Computed values

Within DFT-r2SCAN, an O atom (bonded to 2 In, 1 Ga and 1 Zn; 3.44 Å from the defect) at an O vacancy (charge 0; the missing O was bonded to 2 In and 1 Ga; nearest metals Ga at 1.7 Å, In at 1.9 Å, In at 2.7 Å, In at 3.5 Å and In at 3.6 Å) in amorphous InGaZnO4 (remark: such values missed their lab check; a learned potential made the glass) is found to have a quadrupole coupling C_Q of ¹⁷O of 2.25 MHz and a field-gradient asymmetry η of 0.33.